rhombohedral Bi2S3 [R-3m, no. 166] was studied in LDA, where its DOS within ~0.2 eV of E_F equals 0.241 states/eV per atom.